Simulation summary

## an N dangling bond (backed by two Si and one Ga) with Se in place of the N near the interface of Si3N4 on the polar faces of Al0.25Ga0.75N, 1.4 Å into the amorphous Si3N4 from interface 1, the metal face, (0001), of Al0.25Ga0.75N against Si3N4
HSE results
remark: one site in one model; not checked against measurements
passivation reaction energy (negative if exothermic) exchanging atoms with trigonal Se and N2 molecules (Fermi level at mid-gap of Al0.25Ga0.75N): -0.36 eV

## Se substituted for the threefold-coordinated N of a dangling bond backed by three Ga, near the Al2O3/Al0.25Ga0.75N(0001) interface, 1.2 Å into the Al0.25Ga0.75N from interface 2, the N face, (000-1), of Al0.25Ga0.75N against Al2O3
r²SCAN results
remark: one site in one model; not checked against measurements
passivation reaction energy (negative if exothermic) exchanging atoms with trigonal Se and N2 molecules (Fermi level at mid-gap of Al0.25Ga0.75N): -1.04 eV